First-principles data

Q: What does hybrid DFT (HSE06) give for Fe$_3$Cu$_4$ [R3, rhombohedral] (+3% biaxial strain in the (10-10) plane)?
A: The density of electronic states g(E) within roughly 0.2 eV on either side of the Fermi level is 0.294 states/eV per atom, the spin polarization around the Fermi energy is -27.84 % and the max. atomic spin moment m$_s$ is 3.200 Bohr magnetons.

Q: What does DFT (LDA) give for Hf$_2$IrGa$_3$ [R-3m, rhombohedral]?
A: The density of electronic states g(E) within roughly 0.2 eV on either side of the Fermi level is 0.542 states/eV per atom.

Q: What does SCAN give for LuAgSi [P-62m, hexagonal]?
A: The density of electronic states g(E) within roughly 0.2 eV on either side of the Fermi level is 0.137 states/eV per atom.

Task: estimate the DFT (PBEsol) result for Ru3Ni2Co2 [R-3m] (on the lattice of Ru3Rh2Co2).
Answer: density of electronic states g(E) within roughly 0.2 eV on either side of the Fermi level 1.346 states/eV per atom, spin polarization around the Fermi energy -46.57 % and max. atomic spin moment m$_s$ 1.693 Bohr magnetons

Task: estimate the DFT (r2SCAN) result for Ti$_2$Sn [P6$_3$/mmc, hexagonal] (+3% uniaxial strain along [11-20], other dimensions held).
Answer: density of electronic states g(E) within roughly 0.2 eV on either side of the Fermi level 0.520 states/eV per atom, strain-induced change in total energy 10.95 meV/atom and σ$_{uniaxial}$ (tensile > 0) 6.162 GPa

Q: What does DFT (r2SCAN) give for NbCr8 [I4/mmm]?
A: The density of electronic states g(E) within roughly 0.2 eV on either side of the Fermi level is 0.587 states/eV per atom.

Q: What does MGGAC give for InGa$_3$BBi$_5$ [R3m, rhombohedral] (on the lattice of InGa3BSb5)?
A: The density of electronic states g(E) within roughly 0.2 eV on either side of the Fermi level is 0.065 states/eV per atom.

Task: estimate the hybrid DFT (HSE06) result for In2AgAu3Sn3 [P3m1] (remark: doubtful).
Answer: density of electronic states g(E) within roughly 0.2 eV on either side of the Fermi level 0.259 states/eV per atom

Q: What does r²SCAN+rVV10 give for VCu$_6$In [P4/mmm, tetragonal] (on the lattice of VPd6In)?
A: The density of electronic states g(E) within roughly 0.2 eV on either side of the Fermi level is 0.396 states/eV per atom, the spin polarization around the Fermi energy is -15.68 % and the max. atomic spin moment m$_s$ is 2.238 Bohr magnetons.

Task: estimate the DFT (LDA) result for La$_2$ScTe [R-3m, rhombohedral].
Answer: density of electronic states g(E) within roughly 0.2 eV on either side of the Fermi level 1.587 states/eV per atom and average Fermi velocity 1.794 10⁵ m/s

Task: estimate the rev-vdW-DF2 result for InAlSb2 [P63mc] (on the lattice of GaAlSb2).
Answer: density of electronic states g(E) within roughly 0.2 eV on either side of the Fermi level 0.386 states/eV per atom

Task: estimate the TPSS result for LaYNi4Ga2 [P-6m2] (+3.6% biaxial strain in the (0001) plane, other dimensions held).
Answer: density of electronic states g(E) within roughly 0.2 eV on either side of the Fermi level 0.697 states/eV per atom